| Compound | Space group | Method | Remark | Result |
|---|---|---|---|---|
| monoclinic MnTeS | #10 | r²SCAN+rVV10 | - | shortest Mn–S distance 2.35 Å; shortest Mn–Te distance 2.71 Å |
| monoclinic FeSn2F6 | #14 | r²SCAN+U | - | electron effective mass along [010] 1.0 m₀; electron m* at 4° relative to the a axis 1.1 m₀; me* at 4° from the ab-plane normal 2.4 m₀ |
| monoclinic Li3GaAl2O6 | #12 | r²SCAN | - | absolute value of eQV_zz/h at the aluminum nucleus 1.77 MHz; maximum aluminum nuclear quadrupole resonance (NQR) frequency 0.530 MHz |
| Zn5GaAl6 | P2/m | r²SCAN | - | Al 3p orbital occupancy per atom 2.5; occupied Al 3p band centre relative to EF -4.55 eV |
| Mg5Pd4In | P4/mmm | r²SCAN | - | absorption cross section per unit volume of a small sphere in water from 400 to 700 nm 20 μm²/μm³; absorption cross section per unit volume of a small sphere in water from 700 to 1350 nm 2.8 μm²/μm³ |
| tetragonal GaSnSe2 | #140 | r²SCAN+rVV10 | - | Re εr at 633 nm wavelength 7.3; imaginary part of the dielectric function at 633 nm 2.6 |
| Sr3HgPtO6 | R-3c | r²SCAN | - | energy above the ground-state hull 0.0 meV per atom; crystal binding energy relative to isolated atoms 4.63 eV/atom; crystallographic density Dx 7.87 g/cm³; formation energy with SOC -2.036 eV/atom |
| tetragonal Y3Te4 | #139 | r²SCAN+rVV10 | - | average QTAIM charge of Y 1.78 e; average QTAIM charge of Te -1.33 e |
| cubic LaReCdH6 | #216 | r²SCAN shifted to the HSE06 gap | - | static refractive index n(0) 2.74; ε∞ 7.51; refractive index n (λ = 589 nm) 3.01; Abbe value 6.7; optical absorption edge at 1 μm⁻¹ (direct transitions only) 3.01 eV; theoretical excess of the optical onset over the energy gap 0.36 eV |
| monoclinic K3Pr2SmSe6 | #12 | HSE | 4f levels left out | theoretical smallest valence-to-conduction band separation at the same k-point 3.05 eV |
| FeNi12Ga3 | P4/mmm | r²SCAN | - | compression modulus 205 GPa |
| rhombohedral CaSc3(BO3)4 | #155 | r²SCAN | - | Ca 3d partial density of states at the Fermi level per eV per Ca atom 0.044; Sc 3d partial density of states at the Fermi level per eV per Sc atom 0.063; B 2p partial density of states at the Fermi level per eV per B atom 0.011; O 2p partial density of states at the Fermi level per eV per O atom 0.55 |